DFT results

compound  system  method  remark  result
PF2O adsorbate on Mo(110)  -  optB88-vdW//rev-vdW-DF2  the same calculation in rev-vdW-DF2 missed its lab check  formation energy (against H2O(g), PH3(g), HF(g) and H2(g)) -3.83 eV
c-silicon  Ge_Si–Te_Si center, charge +2, atom: Te with 3 Si at 2.61 to 2.62 Å and 1 Ge at 2.69 Å, part of the defect  r2SCAN ΔSCF  such values missed their lab check, which had only other elements; one k-point can split like atoms by about 0.3 eV  core-level Te 3d binding-energy shift (relative to Te on Si's site at charge +2) -0.09 eV; initial-state part of the Te 3d shift (relative to Te on Si's site at charge +2) -0.08 eV; final-state (screening) part of the Te 3d shift (relative to Te on Si's site at charge +2) -0.01 eV
hydroxylated ZrO2(-111) in the monoclinic phase, with 4.5 bridging OH/nm²  reaction C4H10O3P* + H2O → BuPO3H2 + OH* at a full inhibitor layer of butylphosphonic acid (bound by BuPO3H2 + OH* → PC4H10O3* + H2O; 4.5 per nm²), at a gas pressure of 10 Pa, in a 1.33 nm² simulation cell  transition-state theory on rev-vdW-DF2//r2SCAN+rVV10  r2SCAN+rVV10 missed its lab check on layers' densities and losses; a higher saddle may lie on the way; other bonds change too; the reference surface relaxed to a lower form  log10 of the net rate per site in s⁻¹, ignoring competing reactions (150 °C) -10.0; log10 of the net rate per site in s⁻¹, ignoring competing reactions (250 °C) -6.3; log10 of the net rate per site in s⁻¹, ignoring competing reactions (350 °C) -3.7; log10 of the net rate per site in s⁻¹, ignoring competing reactions (450 °C) -1.9
the reaction NiCp2* → Ni(Cp)* + (Cp)* on Ni-terminated δ-Ni2Si(100) (axes b < a < c)  -  optB88-vdW//rev-vdW-DF2  this method puts whole depositions too far uphill  reaction energy (each species adsorbed separately) -2.37 eV
methylated amorphous SiO2 with 2.8 Si-CH3/nm² and 1.4 OH/nm² (model of SiOCH)  reaction O-H* + AsH3 → O-AsH2* + H2, surface cell area 1.45 nm²  r2SCAN+rVV10  this method missed its lab check on barriers; one patch of a glass that a learned potential made; the slab may have a lower form  activation barrier (from the adsorbed state) 2.68 eV; transition-state energy (relative to the separated reactants) 2.31 eV
MFM capacitor of P4mm-phase PbZr0.5Ti0.5O3 (001) with its O-terminated RuO2(101) top and bottom electrodes shorted  11 cation planes thick, ending in PbO, ordered alloy, rutile RuO2 strained to fit the film, single domain  PBEsol on r2SCAN+rVV10 geometries  the same calculation in HSE06 missed its lab check; the electrode is strained by up to 5.5%; an interface reacted  electron barrier (interface that the polarization points away from) 1.57 eV; electron barrier (interface that the polarization points toward) 0.83 eV; hole barrier (interface that the polarization points away from) 0.83 eV; hole barrier (interface that the polarization points toward) 1.57 eV
gas-phase dissociation RuCp(SiH3)(CO)⁻ (rearranged) → RuCp(SiH3)⁻ + CO  -  ωB97M-V//ωB97X-D3(BJ)  not checked against measurements; far from the other functionals; a ground state's spin is unsure  dissociation energy at 0 K 2.82 eV
clean Ru(0001)  C atom (in C12H10Mo; bonded to 2 C and Mo, and to 2 Ru of the surface; one of 2 alike) of reacted Mo(C6H6)2 (split into C12H10Mo (on Ru) and 2 × H (on Ru)), adsorbed at a surface density of 0.99 × 10¹⁴ per cm²  PBEsol ΔSCF on r2SCAN+rVV10 geometries  its lab check passed, but had no case like this; other products may be lower  core-level C 1s binding energy (from the Fermi level, calibrated to one measured line) 284.29 eV